* rhombohedral ScGeSbSe4 (space group No. 160): LDA (remark: doubtful: it includes the strain energy of another functional's geometry) energy of formation -0.72 eV/atom